Simulation summary

majindeite (Mg2Mo3O8), substitutional vanadium on the Mo site, 1 out of 6
functional: GGA-PBEsol
spin polarisation near the Fermi level: -5.50 %
net spin moment of the cell: 0.955 μB
largest spin moment on one atom: 0.431 μB

PtNiCu2 (I-4m2), Co substituting for Cu (site 1 of 2), 25% Co
functional: MN15-L
spin polarisation near the Fermi level: -68.00 %
net spin moment of the cell: 4.055 μB
largest spin moment on one atom: 2.285 μB